{"formula": "second activated complex formed as H3PO4 splits the silicon–oxygen bond of Si(OH)2F-OSiH3 (a cluster mimicking SiO2) in aqueous solution", "case": "2 further explicit waters, etchant at 1 mol/L, associative path; at this point: H transfer", "xc": "B3LYP-D4/C-PCM", "length of the Si–O bond to the leaving group [Å]": 1.838, "absolute value of the imaginary frequency [cm⁻¹]": 552}
{"formula": "single adatom of Zr at a step of type A (square microfacet) on Re(0001)", "xc": "transition-state theory on RPBE with r2SCAN+rVV10's prefactor", "remark": "the same calculation in r2SCAN+rVV10 missed its lab check on barriers", "per-path rate constant for hopping along the foot of the step at 25 °C [s⁻¹]": 3.1e+09, "per-path rate constant for hopping along the foot of the step at 100 °C [s⁻¹]": 1.2e+10, "per-path rate constant for hopping along the foot of the step at 250 °C [s⁻¹]": 5.3e+10}
{"formula": "m-O2Zr", "case": "nearest-neighbor Cl_O–F_O pair, charge -1, spin 1/2, on the O site with 3 Zr at a mean 2.09 Å and the O site with 3 Zr at a mean 2.09 Å, about C1 symmetry, nucleus: Zr with 7 O at 2.06 to 2.29 Å, 3.26 Å from the atom with the most spin", "xc": "r2SCAN on HSE06 geometries", "remark": "this charge is never the stable one", "net spin within the atom's Voronoi cell [electrons]": 0.082}
{"formula": "perovskite CaTiO3 with 1 Bi_Ca and 1 Li_Ca substitutions in 8 formula units", "case": "most stable configuration found, stress-free, Pm symmetry", "xc": "r2SCAN+rVV10", "remark": "not checked against measurements", "average distance from Ca to its bonded neighbors [Å]": 2.457, "shortest bond distance involving calcium [Å]": 2.295, "Ca effective coordination number": 7.6, "maximum displacement d_max of Ca from its ideal site [Å]": 0.34, "average distance from Bi to its bonded neighbors [Å]": 2.452, "shortest bond distance involving bismuth [Å]": 2.293}
{"formula": "ordered Hf0.5Zr0.5O2", "sg": "Pc", "case": "nearest-neighbor La_Hf–V_O pair, polar orthorhombic phase, Hf and Zr in alternate (001) planes, charge -2, spin 1/2, on the O site with 2 Hf and 1 Zr at a mean 2.11 Å, about C1 symmetry, nucleus: O with 2 Zr at 2.04 to 2.12 Å and 1 Hf at 2.07 Å, 6.22 Å from the atom with the most spin", "xc": "HSE06", "¹⁷O hyperfine coupling (Axx + Ayy + Azz)/3 [MHz]": -6.82, "anisotropic ¹⁷O hyperfine coupling constant b (A∥ = a + 2b) [MHz]": -2.86, "nuclear quadrupole coupling constant of ¹⁷O [MHz]": 1.27, "asymmetry parameter η": 0.79, "net spin within the atom's Voronoi cell [electrons]": 0.037, "s-orbital spin population in the atom's PAW sphere [electrons]": 0.001}
{"formula": "polar orthorhombic (Pca21) HfO2 with Ti on 6.25% of the cation sites", "case": "(111) film at -2% biaxial strain, one quasi-random Hf30Ti2O64 cell, uniform polarization reversal through the tetragonal structure", "xc": "LDA", "remark": "not checked against measurements; the band's highest image may be no saddle", "energy barrier for polarization reversal [meV per formula unit]": 66.2}
{"formula": "Hf(CH3)Cp2 adsorbed on Si-terminated HfSi(210) (axes b < c < a)", "xc": "r2SCAN+rVV10//rev-vdW-DF2", "remark": "the same calculation in rev-vdW-DF2 missed its lab check", "formation energy with Hf(s), CH4(g) and H2(g) as reference states [eV]": 10.03}
{"formula": "GaInO4Zn", "sg": "P2/m", "case": "Ir_Ga defect, Ga and Zn ordered in rows, charge 0, spin 1, about Cs symmetry, nucleus: Ir with 5 O at 2.02 to 2.10 Å, part of the defect and with the most spin", "xc": "HSE06", "net spin within the atom's Voronoi cell [electrons]": 1.442, "s-orbital spin population in the atom's PAW sphere [electrons]": 0.098, "PAW-sphere p spin population of the atom [electrons]": 0.022, "d-projected spin magnetization within the atom's PAW sphere [electrons]": 1.308, "f-projected spin magnetization within the atom's PAW sphere [electrons]": 0.001}
{"formula": "Ga-Zn-O in the amorphous phase (Ga:Zn at. ratio 5:1)", "case": "O atom (bonded to 2 Ga and 2 Zn; 3.89 Å from the defect) at an O vacancy (charge 0; the missing O was bonded to 3 Ga; nearest metals Ga at 1.5 Å, Ga at 1.6 Å, Ga at 2.3 Å, Ga at 3.4 Å and Ga at 3.4 Å)", "xc": "r2SCAN", "remark": "such values missed their lab check; a learned potential made the glass", "¹⁷O C_Q [MHz]": 2.98, "electric field gradient asymmetry parameter": 0.13}
{"formula": "aqueous cleavage of the B-O bond of B(OH)F-OSi(OH)3 (a cluster model of borosilicate glass) by F⁻ with NH4⁺", "case": "extra explicit H2O: 3, etchant: 1 mol/L, preassociated, mechanism: associative", "xc": "ωB97M-V/SMD//B3LYP-D4", "remark": "this method missed its lab check; rough, as its top isn't a saddle", "ΔG‡ at 25 °C (maximum rise in G from the reactants or any prior minimum) [kJ/mol]": 80.1, "log10(k_Eyring/s⁻¹) per bond at 25 °C with 1 mol/L pre-associated etchant": -1.2}
{"formula": "ferroelectric orthorhombic HfO2", "case": "C_O defect, on O bonded to 3 Hf at 2.10 Å on average, magnetization 0 μB per cell at charge 0 and 1 μB per cell at charge -1, not the lowest-energy form at charge -1", "xc": "HSE06", "offset ΔQ of the potential energy curve minima for charge states 0 and -1 [amu^½ Å]": 5.91, "largest shift in atomic position between the relaxed 0 and -1 charge states [Å]": 0.63}
{"formula": "beta-Ga2O3", "sg": "C2/m", "case": "nearest-neighbor Li_Ga–H_i pair, charge 0, at a 4-fold site of Ga, C1 symmetry, local vibrational mode: the 2nd highest of 2, a bend or wag of H across its bond to O", "xc": "r2SCAN", "remark": "a nearby empty level may soften the modes too much; may lie within the host's longitudinal optical band", "mode frequency (harmonic) [cm⁻¹]": 849, "ω_harm (⁶Li substituted for ⁷Li at the defect Li) [cm⁻¹]": 854}
{"formula": "the reaction Ni(CH2CHCH2)(Cp)* → Ni(CH2CHCH2)* + (Cp)* on Si-terminated NiSi2(111) precovered with 2.6 N(CH3)2 per nm²", "case": "1.15 nm² cell", "xc": "r2SCAN+rVV10//rev-vdW-DF2", "remark": "the same calculation in rev-vdW-DF2 missed its lab check on clean surfaces' barriers; the clean surface's value is doubtful; it binds differently on the clean surface", "change in transition-state energy from the clean surface, with both energies relative to the gas [eV]": 0.57}
{"formula": "Ni atom dissolved interstitially in amorphous SiBCN with 8% H content", "case": "averaged over the lowest-energy site in each cell", "xc": "HSE06 on r2SCAN geometries", "remark": "not checked against measurements; the glass is a bond-switching model; the guest binds to a flaw of the glass in some cells; charge or spin leaves the guest in some cells; an electronic state is unsure; this method may prefer other sites", "charge-state transition level (2+/+) referenced to the VBM [eV]": 1.38}
{"formula": "c-Si", "case": "nearest-neighbor Al_Si–B_Si pair, net magnetization 1 μB (q = -1), 0 μB (q = -2)", "xc": "HISS", "remark": "the pair isn't bound at some charges; such values missed their lab check", "emission bandwidth at 0 K for electron capture by a center of charge -1 [eV]": 0.24, "spectral width of the emission at T = 0 K (h⁺ capture, initial q = -2) [eV]": 0.18}
{"formula": "AlSb", "sg": "F-43m", "case": "Si_Sb at the Al core of the 30° Shockley partial dislocation, Burgers vector 1/6⟨112⟩, line along ⟨110⟩, glide plane (111), core structure: glide set, with its core atoms paired along the line, one defect per 17.5 Å of line", "xc": "dielectric-dependent r2SCAN hybrid on r2SCAN geometries", "remark": "the same calculation in r2SCAN missed its lab check in Si; only the best place tried, as it's hardly bound or is repelled; includes the potential of a charged line, which depends on the cell", "defect–dislocation binding energy for q = -1, positive for attraction [eV]": -0.05}